Calculated properties

[r²SCAN] SrCuScS3 (space group P21/m, #11): energy above the ground-state hull = 16 meV per atom, atomization energy per atom = 4.94 eV per atom, crystal density = 3.88 g/cm3
[r²SCAN] Gd9Bi5O5 (space group P4/n): modulus of elasticity in shear = 37.8 GPa, Young's modulus of elasticity = 97.1 GPa, Poisson's ratio = 0.28, crystal density = 9.16 g/cm3, bulk modulus B = 74.8 GPa, universal anisotropy = 1.3
[r2SCAN+SOC] calcium hafnate (space group P4mm, #99): hole-band spin splitting = 0.00 meV, energy separation of the spin-split conduction bands = 0.00 meV, conduction-band spin-splitting coefficient α = 0.09 eV Å
[r²SCAN] CaCuSn3 (space group Cmmm): mean Ca Bader volume = 15.7 Å³, mean Cu Bader volume = 17.9 Å³, mean Sn Bader volume = 30.5 Å³
[HSE] NiPuBr6 (space group C2/m): computed minimum direct band gap = 1.88 eV
[r2SCAN+rVV10 shifted to the HSE06 gap] K3Pb2NpS6 (space group C2/m): computed E_onset − Eg = 0.04 eV, threshold energy for direct absorption of 10 per micrometer = 2.35 eV, direct contribution to the absorption coefficient at 589 nm = 5.7 per μm, ideal solar cell efficiency η (thickness L = 0.5 μm, direct absorption) = 30.7 %
[r²SCAN] CaSnGe2O6 (space group C2/c, #15): computed band-gap energy = 1.97 eV
[r2SCAN+rVV10] Cs2Cu2VTe4 (space group C222): cell volume per atom = 31.7 Å³/atom
[r²SCAN] Na3H2At (space group I4/mmm): electron band mass = 0.46 m_0
[r²SCAN] CaScTiIr2 (space group I-4m2, #119): modulus of elasticity in shear = 36.3 GPa, Young's modulus of elasticity = 98.8 GPa, Poisson's ratio = 0.36, crystal density = 8.44 g/cm3, bulk modulus B = 117 GPa, universal anisotropy = 0.69
[r²SCAN] Al9Si2O16(BO3) (space group Cm): enthalpy of formation = -3.19 eV per atom
[r²SCAN] Rb2Zr3OF12 (space group R-3m, #166): conduction-band density-of-states effective mass = 27 m_0, conduction-band effective DOS at 300 K = 3.6e+21 cm⁻³, energy of the next conduction band above the lowest one = 0.00 eV, hole effective mass = 34 m_0, effective hole mass for density of states calculations = 18 m_0, effective density of states in the valence band at 300 K = 1.9e+21 cm⁻³